Simulation summary

[r2SCAN+rVV10] MgZnSi2As4 in No. 82: volume = 22.2 Å³ per atom
[r2SCAN] B2 CsF: density = 5.25 g/cm^3, formation energy with respect to competing phases = 72 meV per atom, cohesive energy = 3.55 eV atom⁻¹ [measured: CsF (Fm-3m): density = 4.64 g/cm³ (single crystal), cohesive energy = 169 kcal/mol (six-coordinate structure)]
[HSE06] Ca2(Se2O5)(SeO3) in P-1: theoretical smallest direct band-gap energy Eg,dir = 4.97 eV
[r2SCAN+rVV10] Pd7MoSe16 in No. 148: magnetization M = 0.00 μB per atom